First-principles data

## CaY2S3O (Cm)
PBEsol results
ε(0): 14

## KCl2 (I4/mmm)
r²SCAN results
ε(0): 8

## trigonal CaCdO2 (P3121)
PBEsol results
ε(0): 14

## CdP2 (Pna21), -1% uniaxial strain along [010]
PBEsol results
ε(0): 12